1. V7Si (I4/mmm): r²SCAN bulk modulus 198 GPa
2. hexagonal CuZnZr (P-62m): r²SCAN bulk modulus 130 GPa
3. W3IrB3 (Cmcm): r²SCAN mean Bader basin volume (W) 12.9 Å³, mean Bader basin volume (Ir) 15.8 Å³, mean Bader basin volume (B) 7.6 Å³
4. tetragonal Cs4O5Po (I4): HSE calculated band gap 2.74 eV